Calculated properties

r2SCAN predicts that silicon in place of an zirconium atom in amorphous Zr₄₁Si₁₁N₄₈ (mean of the per-site values) (remark: not checked against measurements; a learned potential made the glass) has an E_sub (vs. bulk Si and bulk Zr) of 2.35 eV. r2SCAN predicts that a self-supporting film (orientation (101), thickness 1.25 nm) of iridium monosilicide (Pnma) (18 atomic planes, both surfaces ending in Ir 0.21 Å above the adjacent Si plane as cut) (remark: magnetic here, unlike the bulk, perhaps spuriously) has an optimized spacing between layers 1 and 2, counted from the top surface of 0.051 angstrom, an optimized spacing between layers 2 and 3, counted from the top surface of 0.489 angstrom and an optimized spacing between layers 3 and 4, counted from the top surface of 1.049 angstrom. r2SCAN predicts that diffusion of Ta along the fcc Rh Σ5 (310)[001] symmetric tilt GB (remark: this method missed its lab check) has a total activation energy for diffusion along [001] of 1.71 eV, a total activation energy for diffusion along [13̄0] of 1.84 eV, an activation energy in the easiest direction minus the bulk value of -2.00 eV and an activation energy in the easiest direction minus the bulk value, plus the segregation energy of -2.23 eV. rev-vdW-DF2 predicts that the reaction CH3C(CH2)OH* → CH3C(CH2)O* + H* on Pt(111) (remark: this method missed its lab check) has a reaction barrier measured from the adsorbed reactant of 0.64 eV and a transition-state level on the energy profile, with the gas-phase reactant as zero of -0.87 eV. HSE06 ΔSCF on r2SCAN geometries predicts that a hydroxyl's O at an O vacancy holding two H (charge +2) in amorphous In-Ga-Zn oxide (In:Ga:Zn = 1:1:2) (remark: a learned potential made the glass; without the cell's charged background, about 0.2 eV higher per unit of positive charge; some sites include a lasting rearrangement of the glass) has an O 1s BE shift vs. the defect-free film's O mean (average of 8 sites) of 1.68 eV, a shift in O 1s core-electron binding energy (ΔCEBE) from the O average of the film without defects, minimum of 8 sites of 1.16 eV and a highest of 8 site-resolved oxygen 1s binding-energy shifts, with the oxygen mean in the defect-free film taken as zero of 2.05 eV. PBEsol on HSE06 geometries gives titanium-site iridium in rutile (titanium(IV) oxide) (charge 0, spin 1/2, about C2h symmetry, nucleus: O with 2 Ti at 1.91 to 1.95 Å and 1 Ir at 2.02 Å, 2.02 Å from the atom with the most spin, mean of 2 alike) an isotropic ¹⁷O hyperfine constant A_iso of -0.69 MHz, a ¹⁷O dipolar hyperfine coupling T (A∥ = a_iso + 2T) of -1.64 MHz, a CQ(¹⁷O) of -4.92 MHz and a spin-up minus spin-down electron count in the atom's Voronoi cell of 0.008 electrons. r2SCAN+rVV10//rev-vdW-DF2 predicts that the TiBr₄ adsorbate on a C54-type TiSi₂(111) slab with Si termination and 3.7 preadsorbed N(CH₃)₂ per nm² (lateral cell area: 1.36 nm²) (remark: the same calculation in rev-vdW-DF2 missed its lab check on clean surfaces; an adsorbed state may be short-lived; it binds differently on the clean surface) has a coverage-induced change in adsorption energy from the clean surface (positive if weaker) of 0.15 eV. HSE06 on r2SCAN geometries gives an O atom (bonded to 3 In and 1 Zn; 3.91 Å from the defect) at an O vacancy holding two H (charge +2; as one H on metal and a hydroxyl; the missing O was bonded to 1 In, 1 Ga and 1 Zn; nearest metals Zn at 1.9 Å, Ga at 1.9 Å, In at 2.3 Å, Ga at 3.3 Å and In at 3.7 Å) in a-In–Ga–Zn–O with cation ratio In:Ga:Zn = 3:2:1 (remark: such values missed their lab check; a learned potential made the glass; the sign means little, as η is near 1) a nuclear quadrupole coupling constant C_Q of ¹⁷O of -2.48 MHz. rev-vdW-DF2 gives the band of the antisymmetric Si-O stretch of O bonded to two Si (one mode per cell) at the reacting site before the step O-SiMe3* + AlCl3 → O-AlCl2* + SiMe3Cl (earlier: SiMe3(NMe2) binds at O-H and loses NMe2 as HNMe2) on hydroxylated (101) face of α-cristobalite SiO₂ with 4.9 OH nm⁻² present as single silanols (A_cell = 1.6 nm²) (remark: not checked against measurements) an infrared band strength per cell for out-of-plane polarisation of 400 km/mol. HSE06 gives C on N's site next to P on Si's site in Si2N2O (Cmc21) (charge -1, spin 1/2, about C1 symmetry, nucleus: Si with 1 O at 1.63 Å and 3 N at 1.73 to 1.75 Å, 2.99 Å from the atom with the most spin) (remark: this charge is never the stable one; the isotropic part lacks core polarization) a ²⁹Si principal hyperfine coupling constant (smallest in magnitude) of 4.65 MHz, an intermediate-magnitude principal value of the ²⁹Si hyperfine tensor of 7.56 MHz and a ²⁹Si HF tensor principal value Aii (largest in magnitude) of 8.46 MHz. rev-vdW-DF2 gives the SiH₂I adsorbate on the Si termination of CoSi₂(111) with an existing CH₂CHCH₂ adlayer (6.3 CH₂CHCH₂ nm⁻²) (lateral cell area: 1.12 nm²) (remark: this method missed its lab check on clean surfaces; the surface itself rearranges; the layer rearranges into a higher form than its reference, and a lower one may exist; the search may have missed a lower arrangement of the layer) a ΔEf (vs. SiH₄(g), HI(g), H₂(g)) of 0.22 eV and a coverage-induced change in adsorption energy from the clean surface (positive if weaker) of 2.02 eV. RPBE//rev-vdW-DF2 gives HCOOH* dissociation to COOH* and H* on the Ir(211) surface with 1.6 preadsorbed EtCp ligands per nm² (lateral cell area: 1.82 nm²) a reaction barrier measured from the adsorbed reactant of 0.31 eV and a reverse barrier referenced to the products adsorbed separately of 1.36 eV. rev-vdW-DF2 predicts that AlI₃ adsorbate on Al/Cu-terminated η2-CuAl(001) slab (axes b < c < a) has a d_min(Al–Cu), adsorbate Al to surface Cu of 2.35 angstrom, a d_min(I–Al), adsorbate I to surface Al of 2.77 angstrom and a maximum Al–I bond distance in the adsorbate of 2.74 angstrom. HSE06 gives a pair made of indium-site silicon and an interstitial hydrogen atom in ZB indium monophosphide (charge +1, spin 1/2, about C3v symmetry, nucleus: P with 1 Si at 2.27 Å and 3 In at 2.60 to 2.64 Å, 4.43 Å from the atom with the most spin, mean of 3 alike) (remark: this charge is never the stable one) a spin-up minus spin-down electron count in the atom's Voronoi cell of 0.037 electrons, a spin-up minus spin-down s occupation in the atom's PAW sphere of 0.002 electrons, a l = 1 component of the spin population in the atom's PAW sphere of 0.011 electrons and an atomic d spin population ρd (PAW sphere) of 0.003 electrons. r2SCAN predicts that an In atom (bonded to 5 O; 2.84 Å from the defect) at interstitial H (charge +1; as a hydroxyl; nearest metals In at 2.6 Å, In at 2.7 Å, In at 2.7 Å, In at 2.8 Å and In at 2.8 Å) in amorphous ternary oxide containing indium and zinc in a mole ratio of 5 to 1 (remark: such values missed their lab check, which had only other elements; a learned potential made the glass) has a QCC C_Q for In-115 of -200 MHz and a ηQ of 0.45. r2SCAN gives a pair made of a substitutional tin dopant and a carbon interstitial in cubic diamond (carbon) (Cs-symmetric defect, net charge -2) (remark: the defect has a further local mode, which wasn't calculated) an average distance between the defect C atom and 2 neighboring C atoms of 1.345 angstrom and a net spin magnetic moment of 0 Bohr magnetons. r2SCAN gives grain-boundary diffusion of O along the Σ11 (113)[11̄0] symmetric tilt boundary of fcc Ag (remark: this method missed its lab check) a total activation energy for diffusion along [11̄0] of 0.71 eV, a total activation energy for diffusion along [332̄] of 0.78 eV, an activation energy in the easiest direction minus the bulk value of 0.24 eV and an activation energy in the easiest direction minus the bulk value, plus the segregation energy of -0.24 eV. optB88-vdW//rev-vdW-DF2 gives the reaction (MeCp)* → cyclo[C(CH2)CHCHCHCH]* + H* on Hf/N-terminated HfN(100) (remark: the same calculation in rev-vdW-DF2 missed its lab check) a reaction barrier measured from the adsorbed reactant of 1.11 eV. r2SCAN gives zinc substituting for hafnium near the interface of amorphous HfO₂ on amorphous InGaZn₄O₇ (at a depth of 1.0 Å in amorphous HfO₂ from interface 2, 7-fold coordinated by O) (remark: one site in one model; includes a wider rearrangement of the stack; involves a charge at which the stack's own anions bond to each other; the same calculation in HSE06 missed its lab check) an effective correlation energy U (negative for negative-U behavior), charge state 0 of 0.62 eV. ωB97M-V//r2SCAN+rVV10 gives the etch reaction MgF2(s) + 2 H2O(g) → Mg(OH)2(g) + 2 HF(g) of MgF₂ (bulk) (P42/mnm) (remark: only r2SCAN+rVV10 has a lab check's verdict) an energy change of the overall reaction per etched atom of 5.50 eV. r2SCAN predicts that Al in solid solution in dinickel silicide (Pnma) (chemical-potential range limited by precipitation of the pure elements or by vacancies forming spontaneously, without other compounds as competing phases) (remark: not checked against measurements) has an activation energy for interstitial diffusion at equilibrium under Ni-rich conditions, referenced to the most stable site of 5.89 eV and an activation energy for interstitial diffusion at equilibrium under Si-rich conditions, referenced to the most stable site of 4.31 eV. G0W0@ωB97X-D3(BJ)//ωB97X-D3(BJ) gives gaseous Ga(iPr)3 (name: triisopropylgallium) an ionization energy of occupied level 1, counted from the highest, degenerate levels grouped of 8.6 eV. rev-vdW-DF2 gives Si2H6 adsorbed on Co/Si-terminated CoSi(100) precovered with 3.2 Me-amd per nm² (1.56 nm² cell, Me-amd: N,N'-dimethylacetamidinate) (remark: it may split as it lands; the layer has a lower arrangement that the search missed) a d_min(Si–Co), adsorbate Si to surface Co of 2.26 angstrom, a shortest silicon-silicon bond from adsorbate to surface of 2.49 angstrom, a d_min(H–Co), adsorbate H to surface Co of 1.51 angstrom, a maximum Si–H bond distance in the adsorbate of 1.78 angstrom and an intra-adsorbate Si–Si bond length of 2.56 angstrom. r2SCAN with HSE06 band edges predicts that silicon-site niobium in silicon carbodiimide nitride (Aea2) (remark: a further charge may be stable; this method missed its lab check) has a highest stable charge q of 1 e. r2SCAN gives iridium(IV) oxide (110) (P4₂/mnm) (rutile structure, 15.9 Å thick slab, O-terminated on both sides, relaxed in a (1×1) surface cell, cleaved between atomic planes 0.74 Å apart, topmost O atom) (remark: may be of another magnetic state) an outward displacement from the ideal bulk position of -0.02 angstrom, a magnitude of the lateral shift from the unrelaxed bulk position of 0.00 angstrom, a net Bader charge of -0.80 e and a shortest oxygen-iridium distance of 1.964 angstrom. ωB97M-V//ωB97X-V gives gaseous Ni(NH2NH)(dmap) (dmap: 1-dimethylamino-2-propoxide) a GS spin multiplicity of 1. RPBE ΔSCF on r2SCAN+rVV10 geometries gives a C atom (in C4H12N2Ti; bonded to 3 H and N; C-N 1.45 Å) of the adsorbed product of the step Ti(NMe2)3* → Ti(NMe2)2* + NMe2* (earlier: Ti(NMe2)4 dissociates at its bond to NMe2) on bare Cu(111) surface (surface coverage 1.14 nm⁻²) (remark: its lab check passed, but had no case like this; the product may have lower forms) a C 1s core-level binding energy (CLBE, Fermi-level reference, aligned to one measured peak) of 285.94 eV. r2SCAN+rVV10 predicts that polar orthorhombic (Pca21) HfO₂ with Mg on 3.12% of the cation sites and W on 3.12% of the cation sites (0 GPa, one Hf₃₀MgWO₆₄ quasirandom supercell, spatially uniform +P to −P switching, cross-plane oxygen motion through Pbcm) (remark: not checked against measurements) has a ΔEsw (switching barrier) of 163.6 meV per formula unit, a ΔE(reversed − initial), same dopant site occupancy of -1.0 meV per formula unit and a ½ΔP on switching, c-axis component of 69.0 μC/cm². r2SCAN predicts that an In atom (bonded to 5 O; 3.85 Å from the defect) at an O vacancy holding one H (charge +1; as H on metal; the missing O was bonded to 2 In and 1 Zn; nearest metals Zn at 1.8 Å, In at 2.0 Å, In at 2.3 Å, In at 3.2 Å and Zn at 3.5 Å) in amorphous ternary oxide containing indium and zinc in a mole ratio of 1 to 2 (remark: not checked against measurements; a learned potential made the glass; without the cell's charged background, about 0.2 eV higher per unit of positive charge; with the core hole its sign may differ) has an In 1s BE shift (initial state only) vs. mean In BE of the defect-free film of 0.38 eV and an initial-state indium 1s core-electron binding energy minus that of the same atom without the defect of 0.16 eV. r2SCAN-D4//ωB97X-D3(BJ) gives the reactant complex of the gas-phase abstraction Ni(tmeda)Cl2 + OH → Ni(CH3N(CH2)CH2CH2N(CH3)CH3)Cl2 + H2O (doublet; tmeda: tetramethylethylenediamine) (remark: not checked against measurements; spin-contaminated) an enthalpy at 298 K with respect to the infinitely separated reactants of -159.7 kJ/mol. HISS gives interstitial hydrogen near the interface between amorphous ZrO₂ and the underlying amorphous Al₂O₃ (distance to interface 2 = 1.4 Å, in a-Al₂O₃, CN(O) = 1 at q = +1, CN(Zr) = 1 at q = -1, EF - E_VBM(a-ZrO₂) = 0, μ referenced to H₂ molecules) (remark: one site in one model; the H stays a proton, with its electrons on the stack's own atoms; not checked against measurements) an E^f (q = 0) of 1.34 eV. r2SCAN+rVV10 predicts that a surface O atom (bonded to 2 Sn, and to Al of the adsorbate; 0.7 Å below the adsorbate-free surface's top heavy atom) beside the adsorbed product of the step O-H* + AlMe3 → O-AlMe2* + CH4 on rutile SnO₂(110) bearing terminal and bridging OH at 4.7 and 4.7 nm⁻² respectively (surface coverage 0.78 nm⁻²) (remark: the product may have lower forms) has an O-Sn bond length (min) of 2.06 angstrom, a longest O–Sn bond length of 2.07 angstrom and a substrate–adsorbate bond distance d(O–Al) of 1.84 angstrom.